Calculated properties

BaCu2Ga (R-3m, no. 166) (r2SCAN structure) was studied in GGA-PBEsol, where its ⟨vF⟩ equals 7.47 ×10⁵ m/s.

Y2CdGe2 (P4/mbm, no. 127) (r2SCAN structure) was studied in LAK, where its ⟨vF⟩ equals 5.47 ×10⁵ m/s.

BaGa4 (I4/mmm, no. 139) (r2SCAN structure) was studied in r2SCAN meta-GGA, where its ⟨vF⟩ equals 9.09 ×10⁵ m/s.

Within LAK, LuPd2Ge (Pnma, no. 62) (r2SCAN structure, axes c < b < a) is found to have a ⟨vF⟩ of 4.25 ×10⁵ m/s.

WCoB (Pnma, no. 62) (r2SCAN structure, axes b < a < c) was studied in GGA-PBEsol, where its ⟨vF⟩ equals 2.74 ×10⁵ m/s.

NbS3-HP (P21/m) (r2SCAN structure, axes b < a < c) was studied in GGA-PBEsol (remark: without dispersion, so weakly bound layers or chains may lie too far apart), where its ⟨vF⟩ equals 4.57 ×10⁵ m/s.

Within GGA-PBEsol, TiAs (P63/mmc, no. 194) (r2SCAN structure) is found to have a ⟨vF⟩ of 3.17 ×10⁵ m/s.

Within r2SCAN + SOC, YCBr (C2/m, no. 12) (r2SCAN structure, axes b < a < c) (remark: without dispersion, so weakly bound layers or chains may lie too far apart) is found to have a ⟨vF⟩ of 7.28 ×10⁵ m/s.

Hf2Be17 (R-3m, no. 166) (r2SCAN structure) was studied in HSE06 hybrid DFT, where its ⟨vF⟩ equals 7.44 ×10⁵ m/s.

CaCd2 (Imma, no. 74) (r2SCAN structure, axes a < b < c) was studied in LAK, where its ⟨vF⟩ equals 7.28 ×10⁵ m/s.

BaMg4Ge3 (P4/mmm) (r2SCAN structure) was studied in GGA-PBEsol, where its ⟨vF⟩ equals 4.66 ×10⁵ m/s.

Within GGA-PBEsol, D022 HfGa3 (I4/mmm) (r2SCAN structure) is found to have a ⟨vF⟩ of 8.78 ×10⁵ m/s.